Calculated properties

compound, symmetry, system, functional, plasma energy of the free electrons [eV]
rhombohedral Li3Pd2ZnSi2, R3m, -, "r²SCAN, from the optical spectrum", 7.22
MgZnGa, Imm2, "wavelength: 300, thickness: 10", "PBEsol, from the optical spectrum", 9.20
tetragonal HfTa8, I4/mmm, -, "r²SCAN, from the optical spectrum", 6.53
tetragonal Lu4Se5, I4/m, -, "r²SCAN, from the optical spectrum", 4.14
rhombohedral CsAu3, R-3m, -, "r²SCAN, from the optical spectrum", 6.11
orthorhombic YNbCo2Ge2Si2, Immm, "wavelength: 633, thickness: 10", "r²SCAN, from the optical spectrum", 2.68
tetragonal Tl2Te2Br, I4/mmm, -, "r²SCAN+rVV10, from the optical spectrum", 5.46
MgRh6P4, P-6m2, "wavelength: 633, thickness: 10", "PBE, from the optical spectrum", 2.62
hexagonal SrHgC4, P6/mmm, -, "r²SCAN+rVV10, from the optical spectrum", 3.70
monoclinic LiCu3S8, C2/m, -, "r²SCAN, from the optical spectrum", 4.07
cubic PtInSn, F-43m, -, "r²SCAN, from the optical spectrum", 6.79
PtBeSi, Pnma, -, "r²SCAN, from the optical spectrum", 4.43